| formula | symmetry | system | functional | electronic density of states near the Fermi level (within about 0.2 eV) [states/eV per atom] |
|---|---|---|---|---|
| AgAuIn₂O₄ | P6̄m2 | (112̄0) slab, 8.2 Å thick layer | PBEsol | 0.091 |